ωB97M-V/SMD//B3LYP-D4 predicts that the aqueous cleavage of the Si-Si bond of SiH(OSiH3)2-SiH3 (a cluster model of silicon's native oxide) by NH2O⁻ (3 further explicit waters, etchant at 1 mol/L, associative path) (remark: this method missed its lab check; in ωB97M-V/SMD it lies below a neighboring minimum, so is no barrier from that side) has a G(TS1) − G(separated reactants) for Si–O bond formation with H transfer at 25 °C of 24.1 kJ mol⁻¹.
r2SCAN-D4/SMD//B3LYP-D4 gives silicon oxidation by aqueous H₂O₂ in the cluster approximation (Si-Si bond of Si(SiH₃)(OH)₂-SiH₃) (multistep oxidation in 1 M etchant with 6 extra explicit solvent waters) (remark: this method missed its lab check; in ωB97M-V/SMD it lies below a neighboring minimum, so is no barrier from that side) a G(TS1) − G(separated reactants) for Si–O bond formation with H transfer at 25 °C of 54.5 kJ mol⁻¹.
LC-ωPBE-D3(BJ)/SMD//B3LYP-D4 gives Si–N bond scission in SiF₃-NHSi(CH₃)₃, a molecular model of SiCN, via acidic hydrolysis with H₃O⁺ in water (3 additional explicit H₂O, etchant at 1 mol L⁻¹, associative reaction path) (remark: this method missed its lab check; in ωB97M-V/SMD it lies below a neighboring minimum, so is no barrier from that side; probably too high, as the hydronium must stay beside the bond) an activation free energy from the separated reactants to the first transition state (Si–O bond formation) at 25 °C of 51.7 kJ mol⁻¹ and a ΔG(separated reactants → TS2) at 25 °C (H transfer) of 45.1 kJ mol⁻¹.
ωB97M-V/SMD//B3LYP-D4 predicts that aqueous Zr-O scission with HF as the etching species (ZrF₃-OZr(OH)₃ cluster for ZrO₂) (with 3 extra explicit water molecules and 1 M etchant, route where the new group first attaches to the metal) (remark: this method missed its lab check; includes the metal's uptake of water; the metal may hold too few waters; forms with a further bridge, which can be much lower, were left out) has a G(TS1) − G(separated reactants) for Zr–F bond formation with H transfer at 25 °C of -73.1 kJ mol⁻¹, a Gibbs free energy of the first intermediate (bond intact, new non-water ligand on the metal) relative to the separated reactants at 25 °C of -146.3 kJ mol⁻¹, a TS2 free energy vs. free reactants (2 H transfers, 25 °C) of -78.8 kJ mol⁻¹, a ΔG of the second intermediate vs. separated reactants (bond intact, new ligand other than H2O on the metal, 25 °C) of -150.7 kJ mol⁻¹ and a G_rel of the 3rd TS (Zr-O bond-breaking step, T = 25 °C, zero at isolated reactants) of -93.7 kJ mol⁻¹.
r2SCAN-D4/SMD//B3LYP-D4 predicts that the Si-Si bond of SiF-Si at a corner of an H-terminated ten-atom silicon cluster (a (111) surface model), oxidized by the HO₂⁻ anion in water (multistep oxidation in 1 M etchant with 3 extra explicit solvent waters) (remark: this method missed its lab check; no saddle was found, so a constrained structure stands in for it) has an activation free energy from the separated reactants to the first transition state (Si–O bond formation) at 25 °C of 33.6 kJ mol⁻¹.
ωB97M-V/C-PCM//B3LYP-D4 gives the Si–O bond cleavage of Si(CH₂Cl)(CH₃)₂–OSiH₃ by HF in aqueous solution (cluster model of a silylated oxide or low-k dielectric film) (3 additional explicit H₂O, etchant at 1 mol L⁻¹, associative reaction path) (remark: this method missed its lab check; in ωB97M-V/SMD it lies below a neighboring minimum, so is no barrier from that side) a ΔG_TS1 vs. isolated reactants (Si–F bond making plus 2 H transfers, T = 25 °C) of 114.1 kJ mol⁻¹ and a ΔG(separated reactants → TS2) for Si–O bond cleavage with 2 transfers of H at 25 °C of 110.0 kJ mol⁻¹.
ωB97M-V/SMD//B3LYP-D4 gives the aqueous cleavage of the Zr-O bond of Zr(OH)3-OSi(OH)3 (a cluster model of a silicate of Zr) by F⁻ (3 further explicit waters, etchant at 1 mol/L, a path on which the metal first binds the new group) (remark: this method missed its lab check; includes the metal's uptake of water; the metal may hold too few waters; forms with a further bridge, which can be much lower, were left out) a Gibbs energy at 25 °C of transition state 1 (Zr–F formation with Zr–O scission) with respect to the infinitely separated reactants of -9.5 kJ mol⁻¹.
ωB97M-V/SMD//B3LYP-D4 gives Si–Si bond cleavage in the silicon cluster model SiH₂F-SiH₃ by HF and H₃O⁺ in aqueous solution (associative route in 1 M pre-associated etchant with 3 extra explicit solvent waters) (remark: this method missed its lab check; in ωB97M-V/SMD it lies below a neighboring minimum, so is no barrier from that side) a G(TS1) − G(separated reactants) for Si–F bond formation with H transfer at 25 °C of 41.9 kJ mol⁻¹.
PBE0-D3(BJ)/SMD//B3LYP-D4 gives the Sn–O bond-breaking reaction of HBr with the Sn(CH₃)(OH)₂-OSn(OH)₂CH₃ cluster (Sn-oxo photoresist model) in water (reactants plus 3 explicit H2O, preformed etchant complex conc. 1 M, incoming group attaches to the metal first) (remark: this method missed its lab check; includes the metal's uptake of water; the metal may hold too few waters; forms with a further bridge, which can be much lower, were left out) an activation free energy from the separated reactants to the first transition state (Sn–Br bond formation) at 25 °C of -25.4 kJ mol⁻¹ and a G_rel(TS2) at 25 °C (Sn–O bond rupture, isolated reactants = 0) of -31.6 kJ mol⁻¹.
PBE0-D3(BJ)/SMD//B3LYP-D4 predicts that Si–N bond scission by H₃PO₄ in water for the SiH₃–NHSiH₃ cluster model of H-rich SiN_x or polysilazane (3 additional explicit H₂O, etchant at 1 mol L⁻¹, associative reaction path) (remark: this method missed its lab check; no saddle was found, so a constrained structure stands in for it) has an activation free energy from the separated reactants to the first transition state (Si–O bond formation) at 25 °C of 53.1 kJ mol⁻¹.
ωB97M-V/SMD//B3LYP-D4 gives aqueous Zr-O scission with HF as the etching species (Zr(OH)₂F-OZr(OH)₃ cluster for ZrO₂) (with 3 extra explicit water molecules and 1 M etchant, route where the new group first attaches to the metal) (remark: this method missed its lab check; includes the metal's uptake of water; the metal may hold too few waters; forms with a further bridge, which can be much lower, were left out) an activation free energy from the separated reactants to the first transition state (Zr–F bond formation) at 25 °C of -58.3 kJ mol⁻¹, a Gibbs free energy of the first intermediate (bond intact, new non-water ligand on the metal) relative to the separated reactants at 25 °C of -130.2 kJ mol⁻¹, a TS2 free energy vs. free reactants (2 H transfers, 25 °C) of -70.6 kJ mol⁻¹, a ΔG of the second intermediate vs. separated reactants (bond intact, new ligand other than H2O on the metal, 25 °C) of -135.1 kJ mol⁻¹ and a G_rel of the 3rd TS (Zr-O bond-breaking step, T = 25 °C, zero at isolated reactants) of -84.7 kJ mol⁻¹.
LC-ωPBE-D3(BJ)/SMD//B3LYP-D4 gives aqueous Si-O scission with H₃PO₄ as the etching species (Si(OSiH₃)(OH)₂-OSiH₃ cluster for SiO₂) (3 additional explicit H₂O, etchant at 1 mol L⁻¹, associative reaction path) (remark: this method missed its lab check) a G(TS1) − G(separated reactants) for Si–O bond formation with H transfer at 25 °C of 56.4 kJ mol⁻¹.
LC-ωPBE-D3(BJ)/SMD//B3LYP-D4 predicts that the aqueous cleavage of the Si-H bond of Si(SiH3)(OH)2-H (a cluster model of silicon) by water (helped by H3PO4) (3 further explicit waters, etchant at 1 mol/L, associative path) (remark: this method missed its lab check; in ωB97M-V/SMD it lies below a neighboring minimum, so is no barrier from that side) has a G(TS1) − G(separated reactants) for Si–O bond formation with H transfer at 25 °C of 81.9 kJ mol⁻¹.
ωB97M-V/C-PCM//B3LYP-D4 predicts that the aqueous cleavage of the Si-Si bond of Si(OSiH3)(SiH3)(OH)-SiH3 (a cluster model of silicon with oxygen) by F⁻ (3 additional explicit H₂O, etchant at 1 mol L⁻¹, associative reaction path) (remark: this method missed its lab check; no saddle was found, so a constrained structure stands in for it; in ωB97M-V/SMD it lies below a neighboring minimum, so is no barrier from that side) has an activation free energy from the separated reactants to the first transition state (Si–F bond formation) at 25 °C of 19.3 kJ mol⁻¹.
ωB97M-V/C-PCM//B3LYP-D4 gives the Si(NH₂)F₂-N(SiH₃)₂ + NH₄⁺/HF₂⁻ reaction in water (Si–N cleavage, silicon nitride cluster model) (associative route in 1 M pre-associated etchant with 3 extra explicit solvent waters) (remark: this method missed its lab check; in ωB97M-V/SMD it lies below a neighboring minimum, so is no barrier from that side) a G(TS1) − G(separated reactants) for Si–F bond formation with H transfer at 25 °C of 38.1 kJ mol⁻¹ and a ΔG(isolated reactants → H-transfer TS4) at 25 °C of -40.6 kJ mol⁻¹.
ωB97M-V/SMD//B3LYP-D4 gives Ga–Sb oxidation by H₂O₂(aq) in GaSb modeled as the Ga(OH)₂(H₂O)-SbH₂ cluster (multistep oxidation in 1 M etchant with 3 extra explicit solvent waters) (remark: this method missed its lab check; includes the metal's uptake of water; the metal may hold too few waters) a Gibbs energy of the first transition state relative to the separated reactants (Ga-O forms, Ga-O breaks and 3 H transfers, 25 °C) of 47.0 kJ/mol.